r2SCAN + transition-state theory run on interstitial H in amorphous In-Si-Zn oxide (In:Si:Zn = 3:1:2), 145-atom sample no. 3 (remark: a learned potential made the glass; the activation energy is too high, to judge by measurements on In-Ga-Zn oxides) finished: log D (base 10, D in cm²/s) at 100 °C with EF pinned at the CBM and trapping in the -1 charge state = -17.7, log D (base 10, D in cm²/s) at 200 °C with EF pinned at the CBM and trapping in the -1 charge state = -14.3, log D (base 10, D in cm²/s) at 300 °C with EF pinned at the CBM and trapping in the -1 charge state = -12.1, log D (base 10, D in cm²/s) at 400 °C with EF pinned at the CBM and trapping in the -1 charge state = -10.5
ωB97M-V//r2SCAN+rVV10 run on amorphous Si3N4 with 4.3 NH2 and 4.3 NH per nm², etch step (*N)3Si(NH2) + HF(g) + HF(g) → (*N)2SiF(NH2) + *NH + HF(g) (HF breaking the Si-N back bond, with a second HF as the proton's relay), at a site where one Si atom starts bonded to N at 1.73, N at 1.73, N at 1.79, N at 1.79 Å, 1.16 nm² cell (remark: r2SCAN+rVV10 missed its lab check on barriers; a higher saddle may lie on the way; its edge-sharing tetrahedra may be unusually reactive; one patch of a glass that a learned potential made; one site of one small amorphous model; the saddle may be that of another motion; the surface is metastable, as it has a lower form) finished: activation energy Ea, referenced to the adsorbed state = 0.85 eV, max_(i<j) (Ej − Ei) along the reaction path, including desorption = 0.85 eV
transition-state theory on RPBE//r2SCAN+rVV10 run on bare rutile SnO2(110), etch step *OH + *OH → *O + H2O(g) (H2O forming from OH and a neighbouring OH; once the site has reacted with 2 HCl), 1.29 nm² cell (remark: not checked against measurements; sensitive to the slab's thickness; the initial surface may have a lower form; the products lie above the transition state) finished: log (base 10) of the elementary rate constant for barrier crossing, in 1/s, at a temperature of 25 °C = -19.8, log (base 10) of the elementary rate constant for barrier crossing, in 1/s, at a temperature of 250 °C = -5.5, log (base 10) of the elementary rate constant for barrier crossing, in 1/s, at a temperature of 600 °C = 2.1
r2SCAN+rVV10 run on Si(100)-(2×1), with one H on each dimer atom, band of the twist of CH2 bonded to C and N (mixed with the rock of CH3 bonded to C; wag of CH2 bonded to C and N; 6 modes per cell) at the reacting site after the step Si-H* + Hf(NEt2)4 → Si-Hf(NEt2)3* + HNEt2, 1.2 nm² cell (remark: the product may have lower forms) finished: mean harmonic wavenumber weighted by IR intensity = 1314 cm-1
r2SCAN+rVV10 run on Na2Si2O5 in non-crystalline form, reaction Na-O + H2 → Na-H + H-O of one molecule with one Na-O bond, lowest of all such bonds tested (remark: barely checked against measurements; a learned potential made the glass; probably about 0.2 eV too low, to judge by coupled cluster on molecules; the search is unsure in glasses with a metal; the attacked bond doesn't fully break) finished: ETS (vs. free gas + empty glass) = 0.90 eV
ωB97X-D3(BJ) run on gaseous SnH3(hmds)⁺, doublet, cation of: (bis(trimethylsilyl)amido)trihydridotin finished: centre-to-ligand Sn–H distance = 1.686 Å, interatomic distance d(Sn-N) = 2.125 Å, smallest ∠(H–Sn–H) = 114 deg, widest angle at tin between two Sn–H bonds = 116 deg, smallest ∠(H–Sn–N) = 102 deg, ∠(H–Sn–N)_max = 105 deg
PBEsol ΔSCF on r2SCAN+rVV10 geometries run on fluorinated monoclinic HfO2(-111), with 18.3 F per nm², C atom (bonded to H, N and 2 C; one of 2 alike) of intact adsorbed SiH3(NiPr2), coverage 0.76 per nm² (remark: its lab check passed, but had no case like this; the surface is metastable, as it has a lower form; a bond of the surface opens) finished: BE(C 1s) relative to E_vac of the surface prior to adsorption (single-line experimental calibration) = 291.42 eV
r2SCAN run on O_i in a-InGaZnO4 (quench rate 270 K/ps), charge 0, as a peroxide ion, with O bonded to Zn at 2.01 Å, Zn at 2.05 Å, In at 2.34 Å, and O bonded to Zn at 2.06 Å, Ga at 2.14 Å (remark: a learned potential made the glass) finished: oxygen–oxygen bond length = 1.487 Å, maximum harmonic wavenumber ν̃_max of the defect atoms, host held fixed = 844 cm-1, mean q_Bader of that O = -0.71 e
ωB97M-V//ωB97X-D3(BJ) run on gas-phase fragmentation HNiPr2⁺ → NiPr2⁺ + H with rearrangement of the fragment ion, parent molecule: diisopropylamine (remark: not checked against measurements) finished: fragmentation energy at 0 K = 0.82 eV
r2SCAN run on amorphous ternary oxide containing indium and zinc in a mole ratio of 1 to 1, Zn atom (bonded to 4 O; 2.74 Å from the defect) at interstitial H (charge -1; as a hydroxyl; nearest metals Zn at 2.3 Å, In at 2.5 Å, Zn at 2.5 Å, Zn at 2.7 Å and In at 3.0 Å) (remark: such values missed their lab check; a learned potential made the glass; it may ionize in a larger cell; metals trap two of the electrons, and in HSE06 such forms are almost never as stable as charge +1; includes a lasting rearrangement of the glass) finished: ⁶⁷Zn quadrupolar coupling constant C_Q = 28.6 MHz, asymmetry ηQ of the quadrupole coupling tensor = 0.77
rev-vdW-DF2 run on hydroxylated (101) face of α-cristobalite SiO2 with 4.9 OH nm⁻² present as single silanols, band of the Hf-Cl stretch of Cl bonded to Hf (mixed with the Hf-O stretch of OH bonded to Hf and Si; the lower in wavenumber of 2 such; one mode per cell) at the reacting site after the step O-HfCl3* + MeOH → O-HfCl2(OMe)* + HCl (earlier: HfCl4 binds at O-H and loses Cl as HCl), cell covering 1.6 square nanometres (remark: such values missed their lab check in r2SCAN+rVV10; the product may have lower forms; less sure, as it couples to atoms that were held) finished: harmonic vibrational frequency = 318 cm-1
PBEsol on HSE06 geometries run on hexagonal La2O3 in P-3m1, F on O's site next to a vacancy of La, charge -3, spin 1/2, on the O site with 4 La at a mean 2.39 Å, about Cs symmetry, nucleus: La with 7 O at 2.33 to 2.70 Å, 3.87 Å from the atom with the most spin, mean of 2 alike finished: atomic spin population (Voronoi partitioning) = 0.008 electrons
rev-vdW-DF2 run on Co(CO)_ads → Co_ads + CO_ads step on the Si-terminated CoSi2(111) surface (remark: this method missed its lab check; the barrier may be too low, as DFT didn't follow the whole path) finished: activation energy from the adsorbed reactant = 1.57 eV
HSE06 (partly with r2SCAN force constants) + T-matrix run on β-gallium sesquioxide, substitutional In impurity at the Ga site, neutral defect on the octahedrally coordinated Ga site (remark: not checked against measurements) finished: lowest resonance frequency of phonon scattering from scattering phase shifts, sharp and broad resonances alike = 3.2 THz
LAK on r2SCAN geometries run on In-Ga-Zn oxide (amorphous, 1:2:1 metal atomic ratio), In atom (bonded to 5 O; 3.00 Å from the defect) at interstitial H (charge -1; as a hydroxyl; nearest metals Ga at 2.5 Å, Ga at 2.5 Å, Ga at 2.8 Å, In at 2.8 Å and In at 3.0 Å) (remark: such values missed their lab check, which had only other elements; a learned potential made the glass; it may ionize in a larger cell; metals trap two of the electrons, and in HSE06 such forms are almost never as stable as charge +1; includes a lasting rearrangement of the glass) finished: nuclear quadrupole interaction constant C_Q(¹¹⁵In) = 223 MHz
rev-vdW-DF2 run on Ta(CH3)2Cl/Al3Ta(110) (Al termination, C2H5 precoverage 2.9 nm⁻²), 1.4 nm² of surface per periodic cell finished: shortest adsorbate-surface Ta-Ta bond length = 2.66 Å, closest Ta(ads)–Al(surf) contact = 2.78 Å, closest C(ads)–Al(surf) contact = 2.19 Å, closest Cl(ads)–Al(surf) contact = 2.45 Å, longest Ta-C bond length in the adsorbate = 2.39 Å, Ta–Cl bond length in the adsorbate = 2.50 Å
r2SCAN with semicore states run on amorphous ternary oxide containing indium and zinc in a mole ratio of 5 to 1, Zn atom (bonded to 4 O at 1.93 to 2.05 Å), defect-free, melt-quenched sample 3 (remark: such values missed their lab check; a learned potential made the glass) finished: ⁶⁷Zn quadrupolar coupling constant C_Q = 21.9 MHz
harmonic transition-state theory on RPBE//rev-vdW-DF2 run on elementary step Pt(CH3)2(CO)2* + * → Pt(CH2)(CH3)(CO)2* + H* on Pt(111) finished: base-10 logarithm of the forward reaction rate constant in s⁻¹ at 200 °C = 1.3, base-10 logarithm of the forward reaction rate constant in s⁻¹ at 300 °C = 3.3, base-10 logarithm of the forward reaction rate constant in s⁻¹ at 400 °C = 4.7, base-10 logarithm of the reactive sticking coefficient at 300 °C = -5.8
optB88-vdW//rev-vdW-DF2 run on I atom adsorbed on the mixed Co/Si-terminated CoSi(100) surface with 6.0 I/nm² preadsorbed, 1.17 nm² of surface per periodic cell (remark: the same calculation in rev-vdW-DF2 missed its lab check on clean surfaces) finished: E_ads (negative if bound) = -1.39 eV, coverage-induced change in adsorption energy from the clean surface (positive if weaker) = 1.30 eV
r2SCAN+rVV10 on rescaled r2SCAN geometries run on Au in Fm-3m, B trapped at a vacancy, B next to 5 Au, including the vacancy's formation, B taken from α-rhombohedral B (remark: not checked against measurements) finished: energy of solution ΔE_sol (ZPE not included) = 2.30 eV
r2SCAN+rVV10//rev-vdW-DF2 run on splitting of surface-bound NH3 into surface-bound NH2 and one hydrogen adatom on rhodium (111) precovered with methylcyclopentadienyl at an areal density of 1.9 nm⁻², 1.57 nm² of surface per periodic cell (remark: the same calculation in rev-vdW-DF2 missed its lab check on clean surfaces' barriers; the slab's lower magnetic state isn't used) finished: activation energy from the adsorbed reactant = 1.34 eV, reverse activation barrier from the separately adsorbed products = 1.34 eV, transition-state level on the energy profile, with the gas-phase reactant as zero = 0.37 eV
PBEsol run on AlN:Y (33.3 cat%), layered hexagonal structure with the layers fixed flat, epitaxial constraint: wurtzite-phase (0001), biaxial strain +1%, single quasirandom configuration, Al32Y16N48 (remark: not checked against measurements) finished: cell length a = 3.384 Å, lattice parameter c = 4.748 Å
HISS run on N_O near the SiO2/Al0.25Ga0.75N polar-face interfaces, 2.1 Å into a-SiO2, interface 2 = N-face (000-1) Al0.25Ga0.75N in contact with SiO2, site bonded to 1 Ga + 1 Si (remark: one site in one model; the same calculation in HSE06 missed its lab check) finished: ε(+2/+1) − E_VBM, Al0.25Ga0.75N = 1.19 eV, ε(+1/0) − E_VBM, Al0.25Ga0.75N = 1.83 eV, ε(0/-1) − E_VBM, Al0.25Ga0.75N = 2.53 eV
HSE06 run on a-HfO2-coated a-In3GaZn2O8, O atom (bonded to 3 In at 2.16 to 2.39 Å and 1 Hf at 2.19 Å; 4.6 Å from the defect's centre; 1.1 Å into the amorphous In3GaZn2O8 from the interface) at an O vacancy (charge 0; 0.5 Å into the amorphous In3GaZn2O8 from the interface) in a stack (remark: one small model of the interface) finished: ground-state intrinsic atomic orbital charge q_IAO of O = -0.84 e